DFT results

When Ge2IBr3 (C2/m) is calculated with r2SCAN+rVV10 shifted to the HSE06 gap, the refractive index at long wavelengths is 2.46, the electronic permittivity is 6.07, the refractive index at 589 nm is 2.65, the birefringence at long wavelengths is 0.149, the birefringence at 589 nm is 0.196 and the Abbe number is 10.

We ran r2SCAN+rVV10 shifted to the HSE06 gap on C$_{11}$H$_{10}$N$_{2}$O$_{2}$S$_{2}$ (P$\bar{1}$, #2) and found that its refractive index at long wavelengths is 1.94, its electronic permittivity is 3.78, its refractive index at 589 nm is 2.05, its birefringence at long wavelengths is 0.635, its birefringence at 589 nm is 0.791 and its Abbe number is 11.

We ran r2SCAN shifted to the HSE06 gap + spin-orbit coupling on Na$_{3}$LiAt$_{4}$ (Cmmm, #65) and found that its refractive index at long wavelengths is 2.07, its electronic permittivity is 4.28, its refractive index at 589 nm is 2.20, its birefringence at long wavelengths is 0.001, its birefringence at 589 nm is 0.001 and its onset of direct absorption at 1 per μm is 2.58 eV.

We ran r2SCAN+U+rVV10 shifted to the HSE06 gap on RbFeCl4 (Pnma, #62) and found that its refractive index at long wavelengths is 1.73, its electronic permittivity is 2.98, its refractive index at 589 nm is 1.78, its birefringence at long wavelengths is 0.015, its birefringence at 589 nm is 0.016 and its Abbe number is 17.

We ran r2SCAN+U shifted to the HSE06 gap on suzukiite (BaVSi$_{2}$O$_{7}$) and found that its refractive index at long wavelengths is 1.73, its electronic permittivity is 2.99, its refractive index at 589 nm is 1.75, its birefringence at long wavelengths is 0.118, its birefringence at 589 nm is 0.125 and its Abbe number is 56. Measurements on BaVSi2O7 (suzukiite) find a refractive index of 1.739 (at 589 nm, single value).

When K2NaHTe (P4/mmm) is calculated with r2SCAN+rVV10 shifted to the HSE06 gap, the refractive index at long wavelengths is 1.98, the electronic permittivity is 3.91, the refractive index at 589 nm is 2.09, the birefringence at long wavelengths is 0.079, the birefringence at 589 nm is 0.115 and the onset of direct absorption at 1 per μm is 3.45 eV.

We ran r2SCAN+rVV10 shifted to the HSE06 gap on C$_{4}$H$_{8}$Li$_{2}$N$_{8}$O$_{10}$ (P$\bar{1}$, #2) and found that its refractive index at long wavelengths is 1.78, its electronic permittivity is 3.18, its refractive index at 589 nm is 1.84, its birefringence at long wavelengths is 0.531, its birefringence at 589 nm is 0.615 and its Abbe number is 16.

When Li$_{2}$CaGeCl$_{6}$ (C2/c, #15) is calculated with r2SCAN+rVV10 shifted to the HSE06 gap, the refractive index at long wavelengths is 1.80, the electronic permittivity is 3.23, the refractive index at 589 nm is 1.84, the birefringence at long wavelengths is 0.046, the birefringence at 589 nm is 0.054 and the Abbe number is 27.

When Ra2ZrSe4 (I4/mmm) is calculated with r2SCAN+rVV10 shifted to the HSE06 gap, the refractive index at long wavelengths is 2.72, the electronic permittivity is 7.37, the refractive index at 589 nm is 3.32, the birefringence at long wavelengths is 0.119, the birefringence at 589 nm is 0.149 and the onset of direct absorption at 1 per μm is 1.21 eV.

When CuInW$_{2}$O$_{8}$ (C2/c, #15) is calculated with r2SCAN shifted to the HSE06 gap, the refractive index at long wavelengths is 2.61, the electronic permittivity is 6.82, the refractive index at 589 nm is 2.96, the birefringence at long wavelengths is 0.368, the birefringence at 589 nm is 0.722 and the onset of direct absorption at 1 per μm is 1.75 eV.

We ran r2SCAN shifted to the HSE06 gap on Hg(HF$_{2}$)$_{2}$ (Fddd, #70) and found that its refractive index at long wavelengths is 1.55, its electronic permittivity is 2.41, its refractive index at 589 nm is 1.57, its birefringence at long wavelengths is 0.062, its birefringence at 589 nm is 0.064 and its Abbe number is 54.

We ran r2SCAN shifted to the HSE06 gap on Ra$_{3}$NpO$_{6}$ (C2/m, #12) and found that its refractive index at long wavelengths is 1.97, its electronic permittivity is 3.88, its refractive index at 589 nm is 2.01, its birefringence at long wavelengths is 0.018, its birefringence at 589 nm is 0.021 and its Abbe number is 33.

When Na$_{2}$InGaTe$_{4}$ (I$\bar{4}$, #82) is calculated with r2SCAN+rVV10 shifted to the HSE06 gap, the refractive index at long wavelengths is 2.49, the electronic permittivity is 6.21, the refractive index at 589 nm is 2.80, the birefringence at long wavelengths is 0.089, the birefringence at 589 nm is 0.025 and the onset of direct absorption at 1 per μm is 2.37 eV.

We ran r2SCAN shifted to the HSE06 gap on CaCoH$_{3}$ (Pm$\bar{3}$m, #221) and found that its refractive index at long wavelengths is 2.41, its electronic permittivity is 5.81, its refractive index at 589 nm is 2.53, its Abbe number is 16, its onset of direct absorption at 1 per μm is 3.75 eV and its calculated onset above band gap is 0.08 eV.

When C11H12N4O7S (P1) is calculated with r2SCAN+rVV10 shifted to the HSE06 gap, the refractive index at long wavelengths is 1.87, the electronic permittivity is 3.49, the refractive index at 589 nm is 2.03, the birefringence at long wavelengths is 0.589, the birefringence at 589 nm is 0.836 and the onset of direct absorption at 1 per μm is 2.65 eV.

When weberite-type Sm$_{3}$TaO$_{7}$ (C222$_{1}$, #20) is calculated with r2SCAN shifted to the HSE06 gap, the refractive index at long wavelengths is 2.01, the electronic permittivity is 4.04, the refractive index at 589 nm is 2.05, the birefringence at long wavelengths is 0.047, the birefringence at 589 nm is 0.052 and the Abbe number is 39.

We ran r2SCAN+rVV10 shifted to the HSE06 gap on C$_{10}$H$_{16}$O$_{10}$Zn (P$\bar{1}$, #2) and found that its refractive index at long wavelengths is 1.68, its electronic permittivity is 2.82, its refractive index at 589 nm is 1.71, its birefringence at long wavelengths is 0.281, its birefringence at 589 nm is 0.308 and its Abbe number is 30.

We ran r2SCAN+rVV10 shifted to the HSE06 gap on K$_{2}$BaCdBr$_{6}$ (R3, #146) and found that its refractive index at long wavelengths is 1.74, its electronic permittivity is 3.01, its refractive index at 589 nm is 1.77, its birefringence at long wavelengths is 0.012, its birefringence at 589 nm is 0.012 and its Abbe number is 29.

We ran r2SCAN+rVV10 shifted to the HSE06 gap on KNaCuBr$_{3}$ (P2$_{1}$/m, #11) and found that its refractive index at long wavelengths is 1.74, its electronic permittivity is 3.03, its refractive index at 589 nm is 1.77, its birefringence at long wavelengths is 0.022, its birefringence at 589 nm is 0.028 and its Abbe number is 32.

We ran r2SCAN+rVV10 shifted to the HSE06 gap on Sn$_{4}$GeS$_{6}$ (Cc, #9) and found that its refractive index at long wavelengths is 2.84, its electronic permittivity is 8.08, its refractive index at 589 nm is 3.36, its birefringence at long wavelengths is 0.246, its birefringence at 589 nm is 0.567 and its onset of direct absorption at 1 per μm is 1.91 eV.

When Lu15YO24 (C2) is calculated with r2SCAN shifted to the HSE06 gap, the refractive index at long wavelengths is 1.93, the electronic permittivity is 3.71, the refractive index at 589 nm is 1.96, the birefringence at long wavelengths is 0.001, the birefringence at 589 nm is 0.001 and the Abbe number is 48.

We ran r2SCAN shifted to the HSE06 gap on Eu$_{2}$Be$_{2}$GeO$_{7}$ (P$\bar{4}$2$_{1}$m, #113) and found that its refractive index at long wavelengths is 1.88, its electronic permittivity is 3.53, its refractive index at 589 nm is 1.93, its birefringence at long wavelengths is 0.066, its birefringence at 589 nm is 0.087 and its Abbe number is 17.

We ran r2SCAN+U shifted to the HSE06 gap on Li$_{6}$CoBr$_{6}$Cl$_{2}$ (R$\bar{3}$m, #166) and found that its refractive index at long wavelengths is 1.81, its electronic permittivity is 3.28, its refractive index at 589 nm is 1.84, its Abbe number is 36, its onset of direct absorption at 1 per μm is 4.31 eV and its calculated onset above band gap is 0.54 eV.

When Ag$_{2}$CuF$_{4}$ (Cmmm, #65) is calculated with r2SCAN shifted to the HSE06 gap, the refractive index at long wavelengths is 1.62, the electronic permittivity is 2.63, the refractive index at 589 nm is 1.65, the birefringence at long wavelengths is 0.039, the birefringence at 589 nm is 0.041 and the Abbe number is 27.

We ran r2SCAN+rVV10 shifted to the HSE06 gap on KLi$_{2}$SbI$_{6}$ (R$\bar{3}$, #148) and found that its refractive index at long wavelengths is 2.20, its electronic permittivity is 4.83, its refractive index at 589 nm is 2.38, its birefringence at long wavelengths is 0.081, its birefringence at 589 nm is 0.119 and its Abbe number is 7.5.

We ran r2SCAN shifted to the HSE06 gap on Y$_{2}$PaMoO$_{8}$ (Cmmm, #65) and found that its refractive index at long wavelengths is 2.10, its electronic permittivity is 4.43, its refractive index at 589 nm is 2.18, its birefringence at long wavelengths is 0.208, its birefringence at 589 nm is 0.214 and its onset of direct absorption at 1 per μm is 2.84 eV.

We ran r2SCAN+rVV10 shifted to the HSE06 gap on C$_{15}$H$_{13}$FO$_{3}$S (P$\bar{1}$, #2) and found that its refractive index at long wavelengths is 1.77, its electronic permittivity is 3.12, its refractive index at 589 nm is 1.81, its birefringence at long wavelengths is 0.303, its birefringence at 589 nm is 0.345 and its Abbe number is 25.

We ran r2SCAN+rVV10 shifted to the HSE06 gap on C4H5CdN3O6 (P21/c) and found that its refractive index at long wavelengths is 1.67, its electronic permittivity is 2.80, its refractive index at 589 nm is 1.70, its birefringence at long wavelengths is 0.227, its birefringence at 589 nm is 0.244 and its Abbe number is 38.

When RbPdInF6 (C2) is calculated with r2SCAN shifted to the HSE06 gap, the refractive index at long wavelengths is 1.47, the electronic permittivity is 2.16, the refractive index at 589 nm is 1.48, the birefringence at long wavelengths is 0.078, the birefringence at 589 nm is 0.085 and the Abbe number is 51.

When BaEuF$_{5}$ (C2/c, #15) is calculated with r2SCAN shifted to the HSE06 gap, the refractive index at long wavelengths is 1.50, the electronic permittivity is 2.26, the refractive index at 589 nm is 1.51, the birefringence at long wavelengths is 0.018, the birefringence at 589 nm is 0.019 and the Abbe number is 110.

When FrSnS$_{3}$ (P$\bar{1}$, #2) is calculated with r2SCAN+rVV10 shifted to the HSE06 gap, the refractive index at long wavelengths is 2.21, the electronic permittivity is 4.87, the refractive index at 589 nm is 2.33, the birefringence at long wavelengths is 0.244, the birefringence at 589 nm is 0.308 and the Abbe number is 12.

We ran r2SCAN+U shifted to the HSE06 gap on Mn$_{3}$SnO$_{6}$ (Pc, #7) and found that its refractive index at long wavelengths is 2.28, its electronic permittivity is 5.21, its refractive index at 589 nm is 2.71, its birefringence at long wavelengths is 0.344, its birefringence at 589 nm is 0.994 and its onset of direct absorption at 1 per μm is 2.05 eV.